DFT results

1. beta-SnSe [Cmcm]: r²SCAN+rVV10 crystallographic density Dx 6.21 g cm⁻³, atomization energy per atom 3.54 eV/atom [experiment: SnSe (Pnma): density = 6.179 g/cm³, cohesive energy = 619 kJ/mol (heats of formation)]
2. HgNbO₃ [P1̄, #2]: HSE06 computed band gap 3.39 eV
3. Ca in 4 nm of Ga24In12N36: HSE06 with charge correction, with the valence edge from PBE+U shifted to HSE06 transition level referenced to the VBM 0.4990 eV
4. BaCN2 [Pnnm]: HSE06 computed band gap 4.76 eV
5. CuGaS₂–CuAlS₂ mixed crystal with 38% CuAlS₂ and Zn impurities at a density of 10^15 cm⁻³ (growth conditions: 740 °C, anion share 1, copper share 1): VASP (PBEsol with hybrid band edges) log₁₀(compensating charge density/cm⁻³) 18.61, supersaturation Δμ -1.31 eV
6. LiInGeO₄ [P4₁22, #91]: HSE06 computed smallest direct band-gap energy Eg,dir 4.08 eV
7. LaCoSn₂ [Cmcm, #63], (010) facet, spin-restricted: r²SCAN+rVV10 E_vac − EF 4.53 eV
8. 1e15 cm⁻³ doped AlGa₃As₃P of thickness 1.25 µm: PBE bands matched to HSE06, with golden-rule ionisation and PBE phonon scattering in an energy-diffusion equation field at which the hole impact ionization coefficient reaches 10⁴ cm⁻¹ 0.420 MV/cm